With HSE06, we obtain for monoclinic magnesium aluminum gallium oxide Mg2Al3GaO8 [Cm] a volume of 8.7 Å³ per atom.

Calculations on Nb3Mo3Ge2Si [P-62m] with HSE06 yield a volume of 15.5 Å³ per atom.

Calculations on cubic Cs3PS4 [I-43m] with AM05 yield a volume of 37.2 Å³ per atom.

Calculations on triclinic LaSeO3F [P-1] (-3% axial strain in the [001] direction) with mBEEF yield a volume of 18.8 Å³ per atom.

Calculations on monoclinic HfMo2O8 [C2/c] (biaxial ε_∥ = -2%, (001) plane) with r2SCAN+rVV10 yield a volume of 12.4 Å³ per atom.

Calculations on monoclinic MgCdZnTe2Se [C2] with PET-MAD-S 1.6 (machine-learned potential) yield a volume of 30.1 Å³ per atom.

With PBEsol, we obtain for cubic Ti-Au-Ga compound TiAuGa [F-43m] a volume of 18.2 Å³ per atom.

Calculations on In2GaTeSe2 [P3m1] (+1.6% uniaxial strain along [11-20]) with PET-OMAD-S+D3(BJ) (machine-learned potential) yield a volume of 27.6 Å³ per atom.